1. CH3CHCH on Al-terminated Ni2Al3(10-11): rev-vdW-DF2 shortest adsorbate-to-substrate C–Al bond distance 2.00 angstrom, longest C-H bond length in the adsorbate 1.11 angstrom, C–C bond length in the adsorbate 1.53 angstrom
2. CCCCC adsorbed on (110)-oriented, Al/Co-terminated CoAl after prior adsorption of 3.3 I atoms per nm², slab area 0.91 × 10⁻¹⁴ cm² per cell: rev-vdW-DF2 shortest adsorbate-to-substrate C–Al bond distance 1.92 angstrom, shortest adsorbate-to-substrate C–Co bond distance 1.93 angstrom, maximum C-C bond length within the adsorbate 1.38 angstrom
3. COH on the Al-terminated (110) surface of D0₂₃ ZrAl3: rev-vdW-DF2 shortest adsorbate-to-substrate C–Al bond distance 2.04 angstrom, shortest adsorbate-to-substrate C–Zr bond distance 2.19 angstrom, shortest adsorbate-to-substrate O–Al bond distance 2.00 angstrom, intramolecular C–O bond length of the adsorbed species 1.50 angstrom, intramolecular O–H bond length of the adsorbed species 0.99 angstrom